Calculated properties

[DFT-r2SCAN] La₂Mg₄RhCu (Amm2): colour parameter L* = 82, CIELAB a* (+ red, − green) = 0.00, b* coordinate in CIELAB colour space = 3, C* value in CIELAB color space = 3
[DFT-r2SCAN] Ta₂VRh₅ (Pbam): 5d orbital population per Ta atom (occupied states) = 3.8, centre of gravity of the occupied Ta 5d states with respect to the Fermi energy = -3.39 eV, 3d orbital population per V atom (occupied states) = 3.7, centre of gravity of the occupied V 3d states with respect to the Fermi energy = -2.01 eV, 4d orbital population per Rh atom (occupied states) = 8.2, centre of gravity of the occupied Rh 4d states with respect to the Fermi energy = -3.22 eV
[r2SCAN shifted to the HSE06 gap] Na6CuF12 (R-3): direct absorption edge (α = 1 μm⁻¹) = 3.29 eV, theoretical onset–gap separation (E_onset − E_gap) = 0.60 eV, direct absorption edge (α = 10 μm⁻¹) = 4.21 eV, direct absorption coefficient at 589 nm = 0.00 per μm, ideal PCE at 0.5 μm absorber thickness (direct transitions only) = 1.7 %
[DFT-r2SCAN] ScTi4Zn5 (P4/mmm) (remark: With all its spins parallel, the crystal lies 16 meV per spin above this order in r2SCAN, which is far less than in the model. So its spins don't follow the model, and none of these values can be relied on): asymptotic Curie temperature = -64 K